SrBi2O6 (P-31m); DFT-PBEsol; static dielectric constant 12